At the DFT-PBEsol level, the (110) surface plane of gallium niobate (C2/m) (3.6-Å-thick slab) shows an electron affinity (EA) of 4.1 eV.
At the DFT (r2SCAN) level, germanium-site arsenic in Ta2W2GeSi7 (Cm) (site fraction 1/4) shows a ΔE_sub of -0.2 eV.
According to DFT-PBE, the (001) surface plane of Th2S3-type titanium sesquioxide (Pnma) (16.4-Å-thick slab) has an E_surf of 1.8 J m⁻².
At the DFT-PBEsol level, a 2D slab of Cd2SbPS6 shows a calculated largest eigenvalue gap in the neighborhood of the Fermi level of 1.464 eV and a calculated gap between the highest occupied and lowest unoccupied levels of 1.464 eV.
At the HSE06@PBE level, the (110) surface plane of cubic aluminum antimonide (4.4-Å-thick slab) shows an electron affinity (EA) of 3.5 eV. When the (110) surface of AlSb (F-43m) is measured, the electron affinity is 3.65 eV (single crystal, (110) face, photoelectric threshold minus gap).
At the r2SCAN+D3(BJ) level, In substituting for Mo in WMoS4 (P-6m2) (1 in 4) shows a cell length a of 3.241 Å, a c-axis lattice parameter of 12.22 Å, an average bond length at the dopant site (6 nearest neighbors) of 2.537 Å and a relative change in volume per atom of 3.359 %.
At the PET-OMat-S (machine-learned potential) level, Ga2AlPAs2 (I-4m2) shows a formation energy from the elements of -0.4 eV/atom.
At the LAK level, bromine-site tellurium (4-fold site) in CsAgBr2 (P2_1/m) (site fraction 1/16) (remark: doubtful: it includes the strain energy of another functional's geometry) shows a ΔE_sub of 2.3 eV.